Simulation summary

formula & system & theory & boron-11 quadrupole coupling constant (QCC) [MHz] & electric field gradient asymmetry parameter & atomic spin population (Voronoi partitioning) [electrons] & s-orbital spin population in the atom's PAW sphere [electrons] & net p-electron spin within the atom's projector augmented-wave sphere [electrons] \\
\hline
hexagonal boron nitride & Mg_B, at the measured lattice, charge +1, spin 1, about C3v symmetry, nucleus: B with 3 N at 1.44 Å, 3.75 Å from the atom with the most spin, mean of 6 alike & DFT-HSE06 & 3.73 & 0.04 & 0.003 & 0.001 & 0.002 \\